Task: estimate the HSE06 hybrid DFT result for a complex of Cl incorporated on the C sublattice and interstitial H in 4H-silicon carbide (4H polytype, charge +1, spin 1/2, on the quasi-cubic site of C, about C1 symmetry).
Answer: net spin magnetization summed over all C sites 0.25 electrons, net spin magnetization summed over all Cl sites 0.02 electrons, net spin magnetization summed over all H sites 0.00 electrons and net spin magnetization summed over all Si sites 0.72 electrons

Q: What does ωB97M-V//r2SCAN+rVV10 give for SiH$_4$ on the clean rutile SnO$_2$(110) surface (coverage 0.78 per nm², intact) (remark: not checked against measurements; depends on the slab's thickness; at best metastable, as a reacted form is lower in r2SCAN+rVV10)?
A: The adsorption energy (negative if bound) is -0.65 eV.

Task: estimate the HSE06 hybrid DFT result for Bi incorporated on the Ti sublattice in rutile titanium dioxide.
Answer: r$_{min}$(Bi–O), charge state q = +1 2.06 Å, displacement of Bi from the lattice site in charge state +1 0.00 Å, r$_{min}$(Bi–O), charge state q = -1 2.20 Å and displacement of Bi from the lattice site in charge state -1 0.01 Å

Q: What does r2SCAN+rVV10 give for one H2O molecule in amorphous SiO2 with one OH group to six Si (modelled as Si36O75H6) (at one cell's bottleneck, in a ring of 7 Si and 7 O atoms, centred 2.04 Å from the nearest atom of the undisturbed glass, closest contact H to O 1.97 Å) (remark: not checked against measurements; the glass is a bond-switching model)?
A: The activation energy for permeation, from the gas phase to the top of the easiest path through the glass is 0.08 eV, the activation energy for diffusion, from the most stable site to the top of the easiest path through the glass is 0.87 eV and the zero-point vibrational energy correction to the permeation barrier height is 0.10 eV.

Task: estimate the HSE06 ΔSCF result for a Si atom (bonded to 1 O at 1.68 Å and 3 Si at 2.33 to 2.53 Å; 1.1 Å into the Si from the interface) in a stack of Si(001)–Si$_2$N$_2$O interface (remark: atoms' shifts narrowly missed their lab check; one small model of the interface; the frozen core made Si's shifts 12% too large in test molecules).
Answer: Si 2p core-electron binding energy shift (ΔCEBE), with the average inside the silicon set to zero 1.22 eV

Task: estimate the r2SCAN+rVV10//rev-vdW-DF2 result for CHC(O)CHCO* + O* -> CC(O)CHCO* + OH* on Ru (10$\bar{1}$1) (remark: not checked against measurements).
Answer: reaction energy with each species adsorbed separately 0.09 eV

Task: estimate the harmonic transition-state theory on optB88-vdW//rev-vdW-DF2 result for the surface step SiH$_2$(ads) → SiH(ads) + H(ads) on CsCl-structured RuSi(110) with mixed Ru/Si termination (remark: the same calculation in rev-vdW-DF2 missed its lab check on barriers).
Answer: log10 of the forward rate coefficient in s⁻¹ at 200 °C 8.2, log10 of the forward rate coefficient in s⁻¹ at 300 °C 9.1, log10 of the forward rate coefficient in s⁻¹ at 400 °C 9.7 and log10 of the reverse rate constant in s⁻¹ at 300 °C, per site at unit coverages 10.3

Q: What does ωB97M-V/SMD//B3LYP-D4 give for the aqueous cleavage of the B-O bond of [B(OH)F2-OSiH3]⁻ (a cluster model of borosilicate glass) by H3PO4 (3 further explicit waters, etchant at 1 mol/L, dissociative path) (remark: this method missed its lab check; no saddle was found, so a constrained structure stands in for it)?
A: The ΔG of TS2 vs. separated reactants (B–O formation, 25 °C) is 60.5 kJ/mol.

Task: estimate the transition-state theory on rev-vdW-DF2//r2SCAN+rVV10 result for the reaction MoOCl4 → MoOCl3* + Cl* at a full inhibitor layer of ethanol (bound by EtOH → C2H5O* + ½ H2; 6.7 per nm²) on clean W(110) (1.48 nm² cell, gas at 10 Pa) (remark: not checked against measurements; each molecule is taken to wait as the bound ion; from a constrained structure, not a true saddle; the adsorbed precursor is ionized, so this holds only at about one per cell; the top may be a constrained point on the way into the layer; with estimated vibrations).
Answer: log10 of the forward rate constant from the adsorbed state (s⁻¹) at 400 °C -3.4

Task: estimate the HSE06 hybrid DFT result for an O vacancy (charge +1; the missing O was bonded to 3 In and 1 Ga; nearest metals Ga at 1.8 Å, In at 2.4 Å, In at 2.5 Å, In at 2.6 Å and Zn at 3.0 Å) in amorphous In-Ga-Zn oxide (In:Ga:Zn = 1:3:2) (remark: not checked against measurements; a learned potential made the glass).
Answer: E$_q$ − ½(E_(q−1) + E_(q+1)) (> 0: charge state q never stable) 0.73 eV

Q: What does r2SCAN + Landauer transport give for the FCC Cu (111)/B20 PdAl (001) heterostructure (listed from the bottom up, matched at 17:4 surface cells, strained by up to 1.7%, each crystal's close-packed rows turned from the last one's by 5°) (remark: this method missed its lab check on sharp joins of pure metals; an idealized interface)?
A: The resistance-area product is 2.47 fΩ m², the mean reflection coefficient for electrons arriving from the bottom Cu layer is 78.5 %, the average reflection probability of electrons arriving from the overlying PdAl is 40.2 % and the specific Landauer conductance (per unit area) is 0.2398 ×10¹⁵ S/m².

Task: estimate the r2SCAN molecular dynamics result for the recoil ejection of GeCl from the surface of Si$_{0.5}$Ge$_{0.5}$(100)-2×1 passivated with one chlorine atom per dimer atom (kick 25° from the outward normal at a random open azimuth to the group GeCl as a whole, which has 2 Ge-Ge and 1 Ge-Si bonds to the surface and whose Ge lies 2.05 Å below the highest atom, 1.22 nm² cell at 0 K, one trajectory after a recoil of 7.157 eV).
Answer: peak restoring force on the GeCl group 3.50 eV/Å, Δz of GeCl at F$_{max}$ 0.950 Å, outgoing polar angle θ$_{out}$ of GeCl at the point of escape 40 °, lateral kinetic energy of GeCl as it clears the surface 0.44 eV, internal kinetic energy of GeCl at the moment of escape 0.12 eV and kinetic energy of the substrate when the GeCl group clears the surface 0.76 eV